Calculations on the reaction O-H* + Mo(MeCp)(CO)2(NO) → O-Mo(CO)2(NO)* + MeCpH (Mo(MeCp)(CO)2(NO) = dicarbonyl(methylcyclopentadienyl)(nitrosyl)molybdenum) at a full inhibitor layer of acetic acid (bound by AcOH + OH* → C2H3O2* + H2O; 3.4 per nm²) on amorphous SiO$_2$ with 4.1×10¹⁴ OH/cm² (lateral cell area 1.45 nm², under 10 Pa of gas) with transition-state theory on rev-vdW-DF2//r²SCAN+rVV10 (remark: not checked against measurements; one patch of a glass that a learned potential made; the slab has a lower form; with estimated vibrations) yield a log₁₀ of the net reaction rate per surface site (s⁻¹) at 150 °C, side reactions ignored of -24.7, a log₁₀ of the net reaction rate per surface site (s⁻¹) at 250 °C, side reactions ignored of -20.2 and a log₁₀ of the net reaction rate per surface site (s⁻¹) at 350 °C, side reactions ignored of -17.1.
Calculations on the reaction LaCp3 → C15H14La* + H* (by C-H scission, with the H going to the surface's N; LaCp3 = tris(cyclopentadienyl)lanthanum) on bare TiN(100) (1.16 nm² cell, gas at 10 Pa) with transition-state theory on rev-vdW-DF2//r²SCAN+rVV10 (remark: this method missed its lab check on sticking probabilities; the product can fall back, so it assumes a further step that takes 1 s; with estimated vibrations) yield a log₁₀ of the net reaction rate per surface site (s⁻¹) at 150 °C, side reactions ignored of -10.7, a log₁₀ of the net reaction rate per surface site (s⁻¹) at 250 °C, side reactions ignored of -11.4, a log₁₀ of the net reaction rate per surface site (s⁻¹) at 350 °C, side reactions ignored of -11.8 and a log₁₀ of the net reaction rate per surface site (s⁻¹) at 450 °C, side reactions ignored of -12.1.
With transition-state theory on rev-vdW-DF2//r²SCAN+rVV10, we obtain for the reaction Ru(dmbd)(CO)2* + H2 → Ru(dmbd)(CO)2(H2) (which leaves the surface) on amorphous HfO$_2$ slab with a coverage of 6.7 OH nm⁻², holding the Ru(dmbd)(CO)$_2$ fragment left when Ru(dmbd)(CO)$_3$ loses CO (lateral cell area 1.19 nm², under 10 Pa of gas) (remark: not checked against measurements; one patch of a glass that a learned potential made; the precursor's own reaction is doubtful) a log₁₀ of the net reaction rate per surface site (s⁻¹) at 150 °C, side reactions ignored of -3.1, a log₁₀ of the net reaction rate per surface site (s⁻¹) at 250 °C, side reactions ignored of -1.7, a log₁₀ of the net reaction rate per surface site (s⁻¹) at 350 °C, side reactions ignored of -0.7 and a log₁₀ of the net reaction rate per surface site (s⁻¹) at 450 °C, side reactions ignored of 0.0.
Calculations on the reaction [C6H5N]H* + Hf(NMe2)4 → [C6H5N]Hf(NMe2)3* + HNMe2 (Hf(NMe2)4 = tetrakis(dimethylamido)hafnium) at a full inhibitor layer of aniline (bound by aniline → C6H6N* + ½ H2; 3.7 per nm²) on Cu (110), bare (lateral cell area 1.08 nm², under 10 Pa of gas) with transition-state theory on r²SCAN+rVV10 (remark: not checked against measurements; a lower path may exist; an unconfirmed saddle; the separated products may be too high; with estimated vibrations) yield a log₁₀ of the net reaction rate per surface site (s⁻¹) at 150 °C, side reactions ignored of -19.5, a log₁₀ of the net reaction rate per surface site (s⁻¹) at 250 °C, side reactions ignored of -16.8 and a log₁₀ of the net reaction rate per surface site (s⁻¹) at 350 °C, side reactions ignored of -14.9.
Calculations on the reaction Rh(acac)3 → C15H20O6Rh* + H* (by C-H scission; Rh(acac)3 = tris(acetylacetonato)rhodium) at a full inhibitor layer of aniline (bound by aniline → C6H6N* + ½ H2; 1.9 per nm²) on Ru (0001), bare (lateral cell area 1.57 nm², under 10 Pa of gas) with transition-state theory on r²SCAN+rVV10 (remark: not checked against measurements; assumes that the H is carried off; with estimated vibrations) yield a log₁₀ of the net reaction rate per surface site (s⁻¹) at 150 °C, side reactions ignored of 2.1, a log₁₀ of the net reaction rate per surface site (s⁻¹) at 250 °C, side reactions ignored of 0.6 and a log₁₀ of the net reaction rate per surface site (s⁻¹) at 350 °C, side reactions ignored of -0.4.
With transition-state theory on rev-vdW-DF2//r²SCAN+rVV10, we obtain for the reaction [C4H9S]* + ZrCp(NMe2)3 → NMe2* + [C4H9S]Zr(C5H5)(NMe2)2 (ZrCp(NMe2)3 = (cyclopentadienyl)tris(dimethylamido)zirconium) at a full inhibitor layer of butanethiol (bound by BuSH → C4H9S* + ½ H2; 6.1 per nm²) on W (110), bare (lateral cell area 1.48 nm², under 10 Pa of gas) (remark: not checked against measurements; an inhibitor lifts off the surface, over an unknown barrier; from a constrained structure, not a true saddle; the final products' energy is unknown; with estimated vibrations) a log₁₀ of the net reaction rate per surface site (s⁻¹) at 150 °C, side reactions ignored of -108.1, a log₁₀ of the net reaction rate per surface site (s⁻¹) at 250 °C, side reactions ignored of -88.8 and a log₁₀ of the net reaction rate per surface site (s⁻¹) at 350 °C, side reactions ignored of -75.7.